DFT results

According to DFT-HSE06, As5 Ga1 In5 Sb1 (space group Cm, no. 8) has a theoretical largest gap near EF of 0.390 eV and a theoretical E_LUMO − E_HOMO of 0.390 eV.

According to DFT-HSE06, Zn substituting for Al (4-fold site) in Ca2Al2O5 (space group Fmmm) (1 in 8) has a theoretical largest gap near EF of 5.012 eV and a theoretical E_LUMO − E_HOMO of 0.000 eV.

At the r²SCAN+D3(BJ) level, a neutral missing H atom (v_H) in As1 Cs1 H1 (space group C2/m, no. 12) (54-atom supercell) shows a theoretical largest gap near EF of 0.648 eV and a theoretical E_LUMO − E_HOMO of 0.134 eV.

According to DD-r²SCANH, Ta on the Ga site (Ta_Ga) (site 2 of 2) in monoclinic digallium trisulfide (space group Cc, no. 9) (1/12 substitution) (remark: doubtful) has a theoretical largest gap near EF of 1.886 eV. As measured, undoped Ga2S3 (Cc) has a band gap of 2.8 eV.

According to DFT-HSE06, Mn on the Ru site (Mn_Ru) in barium lanthanum ruthenium oxide Ba2LaRuO6 (space group P-1, no. 2) (1/4 substitution) (remark: not the ground state) has a theoretical largest gap near EF of 0.698 eV, a theoretical E_LUMO − E_HOMO of 0.360 eV, a total spin magnetic moment of the cell of 11 μB and a maximum spin magnetic moment on a single atom of 2.836 μB.

According to r²SCAN0, a neutral Sr-on-Ba antisite defect (Sr_Ba) in barium strontium gold oxide Ba4SrAu2O8 (space group I4/mmm, no. 139) (30-atom supercell) has a theoretical largest gap near EF of 3.796 eV and a theoretical E_LUMO − E_HOMO of 3.796 eV.

At the DFT-HSE06 level, a neutral O vacancy (next to 2 Ge) in Sr2GeO4 (space group I4/mmm) (35-atom cell) shows a theoretical largest gap near EF of 2.936 eV and a theoretical E_LUMO − E_HOMO of 2.936 eV.

According to DFT-HSE06, Sb on the Se site (Sb_Se) in O5 Pd1 Se2 (space group C2/c, no. 15) (1/8 substitution) has a theoretical largest gap near EF of 1.682 eV, a theoretical E_LUMO − E_HOMO of 0.896 eV, a total spin magnetic moment of the cell of 1 μB and a maximum spin magnetic moment on a single atom of 0.394 μB.

At the DFT-r2SCAN level, As substituting for Se (site 1 of 2) in Zn5SSe2Te2 (space group Cm) (1 in 6) shows a theoretical largest gap near EF of 1.502 eV and a theoretical E_LUMO − E_HOMO of 0.000 eV.

At the B3PW91 level, Ni on the Ge site (Ni_Ge) in beta-trigermanium tetranitride (space group P63/m, no. 176) (doped with 4.17% nickel) (remark: doubtful) shows a theoretical largest gap near EF of 1.215 eV.

At the DFT-r2SCAN level, Br on the Te site (Br_Te) in ordered PbS0.75Te0.25 (space group Amm2, no. 38) (1/4 substitution) shows a theoretical largest gap near EF of 0.764 eV and a theoretical E_LUMO − E_HOMO of 0.000 eV.

According to HSE06+D3(BJ), I on the Se site (I_Se) in beryllium selenide (BeSe) (space group P4/nmm, no. 129) (1/16 substitution) has a theoretical largest gap near EF of 3.215 eV and a theoretical E_LUMO − E_HOMO of 0.000 eV. Experimentally, undoped BeSe (F-43m) has a band gap of 4.0 eV.

According to sX-LDA, Bi on the Te site (Bi_Te) in Cl2 Mg2 Te1 (space group R-3m, no. 166) (1/7 substitution) (remark: doubtful: a missing or small moment may come from starting with too little spin, or none) has a theoretical largest gap near EF of 0.900 eV, a total spin magnetic moment of the cell of 0.000 μB and a maximum spin magnetic moment on a single atom of 0.000 μB.

According to DFT-HSE06, Ra2LaOsO6 (space group Fm-3m) (remark: not the ground state) has a theoretical largest gap near EF of 1.853 eV, a theoretical E_LUMO − E_HOMO of 1.853 eV and a maximum spin magnetic moment on a single atom of 1.703 μB.

At the DFT-HSE06 level, Se on the O site (Se_O) (site 1 of 2) in Cd1 N3 O6 Tl1 (space group R3, no. 146) (doped with 8.33% selenium) shows a theoretical largest gap near EF of 2.516 eV and a theoretical E_LUMO − E_HOMO of 2.516 eV.

At the HSE06+D3(BJ) level, P substituting for Se (site 5 of 8) in ZrSn4S2Se8 (space group P3m1) (1 in 24) shows a theoretical largest gap near EF of 0.608 eV, a theoretical E_LUMO − E_HOMO of 0.608 eV, a total spin magnetic moment of the cell of 1 μB and a maximum spin magnetic moment on a single atom of 0.298 μB.